amorphous InGaZnO_x (In/Ga/Zn molar ratio 2/3/1), O atom (bonded to 3 Ga; 2.73 Å from the defect) at an O vacancy (charge 0; the missing O was bonded to 2 Ga and 1 Zn; nearest metals Ga at 1.6 Å, Ga at 1.7 Å, Zn at 2.7 Å, Ga at 3.4 Å and Zn at 3.5 Å) by DFT-r2SCAN (remark: not checked against measurements; a learned potential made the glass; with the core hole its sign may differ) => O 1s BE shift (initial state only) vs. mean O BE of the defect-free film 0.21 eV, change in the atom's initial-state O 1s binding energy on introducing the defect -0.08 eV
C-type Y$_{2}$O$_{3}$, Fe at the Y position (FeY), on the 8a site with 6 O neighbours at a mean 2.28 Å by DFT-HSE06 (remark: less sure for a partly filled d or f shell; the host's gap may be too narrow; this method missed its lab check) => (+/2+) double donor level above the valence band 0.61 eV, (+/2+) double donor level below the conduction band 5.04 eV, (0/+) donor level above the valence band 0.91 eV, (0/+) donor level below the conduction band 4.74 eV, (-/0) acceptor level above the valence band 3.30 eV, (-/0) acceptor level below the conduction band 2.36 eV
the reaction Ir(MeCp)(cod)* → Ir(MeCp)* + cod* on Ir(211) precovered with 7.7 CO per nm², 1.82 nm² cell, cod: 1,5-cyclooctadiene by harmonic transition-state theory on RPBE//rev-vdW-DF2 (remark: a lower path may have been missed; DFT didn't follow the whole path; may be too fast, as any rise to the separated fragments isn't counted) => log10 of the reactive sticking coefficient at 300 °C, neglecting site blocking by the layer -51.2
reaction Ni(cyclo[C(CHCH3)CHCHCHCH])(EtCp)* → Ni(EtCp)* + cyclo[C(CHCH3)CHCHCHCH]* on Al-terminated Ni2Al3(10-11) by optB88-vdW//rev-vdW-DF2 (remark: this method puts whole depositions too far uphill) => energy of reaction with all species adsorbed separately -0.86 eV
the reaction iPr-dad* → CH3CH(CH3)NCHCHNC(CH3)CH3* + H* on Ni(111), iPr-dad: 1,4-diisopropyl-1,4-diazabutadiene by harmonic transition-state theory on rev-vdW-DF2 (remark: this method missed its lab check on barriers) => 200 °C forward rate constant, log10(k/s⁻¹) 6.7, 300 °C forward rate constant, log10(k/s⁻¹) 7.8, 400 °C forward rate constant, log10(k/s⁻¹) 8.5, log10(k$_{rev}$/s⁻¹) at 300 °C, per site at unit coverages 4.4, common logarithm of the reaction probability per molecule striking the surface from the gas at 300 °C 0.0
1 ML H(fcc)/Ru(0001), C atom (bonded to 2 F, and to 2 Ru of the surface) of intact adsorbed CF2, coverage 0.99 per nm² by PBEsol ΔSCF on r2SCAN+rVV10 geometries (remark: its lab check passed, but had no case like this; at best metastable, as a reacted form is lower; a bond of the surface opens) => C 1s core-level binding energy relative to E$_{F}$ (calibrated against one experimental peak) 287.25 eV
layered hexagonal Al$_{0.75}$Sc$_{0.25}$N, held flat, with Zr substituted on 6.25% of cation sites and 2.08% of cation sites left vacant for charge compensation, clamped to the wurtzite phase's (0001) plane at +1% biaxial strain, one quasi-random Al32Sc12Zr3N48 cell by DFT-r2SCAN (remark: not checked against measurements) => ΔE vs. wurtzite film 157.9 meV per formula unit
gaseous SnMe(SiH3), name: methyl(silyl)tin by binary-encounter-Bethe (BEB) theory on Hartree-Fock orbitals with an ωB97M-V threshold (remark: this method missed its lab check) => peak total electron-impact ionisation cross-section 12.4 Å²
β-Si$_{3}$N$_{4}$(0001) (NH$_{2}$: 6.0 nm⁻², NH: 6.0 nm⁻²), band of the antisymmetric N-H stretch of NH2 bonded to Si (one mode per cell) at the reacting site after the step N-H* + HfI4 → N-HfI3* + HI, 1.5 nm² cell by rev-vdW-DF2 (remark: the product may have lower forms) => average interatomic distance in the bonds that stretch 1.021 Å
LiF [Fm-3m, cubic], in tension along [110], other stresses relaxed by DFT-r2SCAN => strain perpendicular to both the pulling direction and [001] at 1% axial extension -0.1 %, strain perpendicular to both the pulling direction and [001] at 2.5% axial extension -0.2 %, strain perpendicular to both the pulling direction and [001] at 5% axial extension -0.3 %, strain perpendicular to both the pulling direction and [001] at 7.5% axial extension -0.3 %, strain perpendicular to both the pulling direction and [001] at 10% axial extension -0.2 %, strain perpendicular to both the pulling direction and [001] at 12.5% axial extension 0.0 %
clean β-Ga$_{2}$O$_{3}$(010), ordered monolayer of the thiol C12H26S (R-SH → RS* + H*, R = dodecyl, H* on a surface anion), 2.91 molecules per nm², 2 per cell by BEEF-vdW on rev-vdW-DF2 geometries (remark: this kind of calculation missed its lab check; such changes were mostly too negative) => coating-induced vacuum level shift without band bending -1.20 eV
amorphous In-Ga oxide (In:Ga = 1:2), O atom (bonded to 3 In and 1 Ga at 2.00 to 2.32 Å), defect-free, quenched sample 7 by DFT-r2SCAN (remark: such values missed their lab check; a learned potential made the glass; the sign means little, as η is near 1) => ¹⁷O quadrupole coupling constant (C_Q) -1.91 MHz, quadrupolar asymmetry 0.99